Simulation summary

compound & symmetry & method & result \\
\hline
TlAsTe2 & R3m, rhombohedral & r2SCAN+rVV10 & As 4p PDOS per atom integrated over occupied states 2.9; centroid of the occupied As 4p PDOS (E_VBM = 0) -4.08 eV; Te 5s PDOS per atom integrated over occupied states 1.8; centroid of the occupied Te 5s PDOS (E_VBM = 0) -10.96 eV; Te 5p PDOS per atom integrated over occupied states 4.2; centroid of the occupied Te 5p PDOS (E_VBM = 0) -2.47 eV \\
copper zinc silicon sulfide & Pc, monoclinic & r2SCAN meta-GGA & Cu 3d PDOS per atom integrated over occupied states 9.8; centroid of the occupied Cu 3d PDOS (E_VBM = 0) -1.62 eV; Zn 3d PDOS per atom integrated over occupied states 10; centroid of the occupied Zn 3d PDOS (E_VBM = 0) -7.32 eV; Si 3p PDOS per atom integrated over occupied states 2.2; S 3p PDOS per atom integrated over occupied states 4.9 \\
AgCuCdSiSe4 & I-4, tetragonal & r2SCAN meta-GGA & Ag 4d PDOS per atom integrated over occupied states 9.9; centroid of the occupied Ag 4d PDOS (E_VBM = 0) -3.55 eV; Cu 3d PDOS per atom integrated over occupied states 9.8; centroid of the occupied Cu 3d PDOS (E_VBM = 0) -1.53 eV; Cd 4d PDOS per atom integrated over occupied states 10; centroid of the occupied Cd 4d PDOS (E_VBM = 0) -8.88 eV \\
C15H11Cl2N3O2S & P-1, triclinic & r2SCAN+rVV10 & N 2p PDOS per atom integrated over occupied states 3.4; centroid of the occupied N 2p PDOS (E_VBM = 0) -6.39 eV; S 3p PDOS per atom integrated over occupied states 4.4; centroid of the occupied S 3p PDOS (E_VBM = 0) -1.48 eV; Cl 3p PDOS per atom integrated over occupied states 5.1; centroid of the occupied Cl 3p PDOS (E_VBM = 0) -3.38 eV \\
C8H16N2O12Se2V2 & P-1, triclinic & r2SCAN+rVV10 & N 2p PDOS per atom integrated over occupied states 2.5; centroid of the occupied N 2p PDOS (E_VBM = 0) -7.86 eV; H 1s PDOS per atom integrated over occupied states 0.6; centroid of the occupied H 1s PDOS (E_VBM = 0) -6.54 eV; V 3d PDOS per atom integrated over occupied states 3.0; centroid of the occupied V 3d PDOS (E_VBM = 0) -3.39 eV \\
La2YGa4 & Immm, orthorhombic & r2SCAN meta-GGA & Ga 4s PDOS per atom integrated over occupied states 1.0; gallium 4s band centre (filled states only, Fermi level at zero) -6.39 eV; Ga 4p PDOS per atom integrated over occupied states 2.3; gallium 4p band centre (filled states only, Fermi level at zero) -2.16 eV \\
LaPt4Al6 & P-6m2, hexagonal & r2SCAN meta-GGA & La 5d PDOS per atom integrated over occupied states 2.2; lanthanum 5d band centre (filled states only, Fermi level at zero) -2.81 eV; La 4f PDOS per atom integrated over occupied states 0.2; lanthanum 4f band centre (filled states only, Fermi level at zero) -2.09 eV; Pt 5d PDOS per atom integrated over occupied states 9.0; platinum 5d band centre (filled states only, Fermi level at zero) -4.13 eV \\
Mg5Ag6Au & Immm, orthorhombic & r2SCAN meta-GGA & Ag 4d PDOS per atom integrated over occupied states 9.9; silver 4d band centre (filled states only, Fermi level at zero) -5.33 eV; Au 5d PDOS per atom integrated over occupied states 9.8; gold 5d band centre (filled states only, Fermi level at zero) -4.48 eV \\
SrPd2In3 & C2/m, monoclinic & r2SCAN meta-GGA & Pd 4d PDOS per atom integrated over occupied states 9.4; palladium 4d band centre (filled states only, Fermi level at zero) -3.04 eV; In 5s PDOS per atom integrated over occupied states 1.2; indium 5s band centre (filled states only, Fermi level at zero) -5.64 eV; In 5p PDOS per atom integrated over occupied states 2.2; indium 5p band centre (filled states only, Fermi level at zero) -2.77 eV \\
Sr2ZnGe2O7 & P-421m, tetragonal & r2SCAN meta-GGA & O 2p PDOS per atom integrated over occupied states 5.2; centroid of the occupied O 2p PDOS (E_VBM = 0) -1.96 eV \\
Tl2Ca3Br8 & C2/m, monoclinic & r2SCAN+rVV10 & Tl 6s PDOS per atom integrated over occupied states 2.0; centroid of the occupied Tl 6s PDOS (E_VBM = 0) -3.12 eV; Tl 6p PDOS per atom integrated over occupied states 0.7; Br 4p PDOS per atom integrated over occupied states 5.7; centroid of the occupied Br 4p PDOS (E_VBM = 0) -1.51 eV \\
MnNi3Cu4 & C2/m, monoclinic & r2SCAN meta-GGA & Mn 3d PDOS per atom integrated over occupied states 5.6; manganese 3d band centre (filled states only, Fermi level at zero) -3.07 eV; Ni 3d PDOS per atom integrated over occupied states 8.9; nickel 3d band centre (filled states only, Fermi level at zero) -1.58 eV; Cu 3d PDOS per atom integrated over occupied states 9.8; copper 3d band centre (filled states only, Fermi level at zero) -2.93 eV \\
MgFeW2N4 & P21/m & r2SCAN meta-GGA & Fe 3d PDOS per atom integrated over occupied states 6.3; iron 3d band centre (filled states only, Fermi level at zero) -3.31 eV; W 5d PDOS per atom integrated over occupied states 4.0; tungsten 5d band centre (filled states only, Fermi level at zero) -4.41 eV; N 2p PDOS per atom integrated over occupied states 4.3; nitrogen 2p band centre (filled states only, Fermi level at zero) -5.06 eV \\
InTi5S8 & C2/m, monoclinic & r2SCAN meta-GGA & In 5s PDOS per atom integrated over occupied states 1.8; indium 5s band centre (filled states only, Fermi level at zero) -4.01 eV; In 5p PDOS per atom integrated over occupied states 0.9; Ti 3d PDOS per atom integrated over occupied states 2.8; titanium 3d band centre (filled states only, Fermi level at zero) -3.09 eV; S 3p PDOS per atom integrated over occupied states 4.6 \\
antiperovskite Fe3RhN & - & r2SCAN meta-GGA & Fe 3d PDOS per atom integrated over occupied states 6.5; iron 3d band centre (filled states only, Fermi level at zero) -3.26 eV; Rh 4d PDOS per atom integrated over occupied states 8.5; rhodium 4d band centre (filled states only, Fermi level at zero) -2.47 eV; N 2p PDOS per atom integrated over occupied states 4.4; nitrogen 2p band centre (filled states only, Fermi level at zero) -6.64 eV \\
Au2O(TeO3)2 & Pba2 & r2SCAN+rVV10 & O 2p PDOS per atom integrated over occupied states 4.9; centroid of the occupied O 2p PDOS (E_VBM = 0) -3.34 eV \\